[r2SCAN+rVV10] SrHgMo2O8 (I-4): volume per atom = 13.6 Å3/atom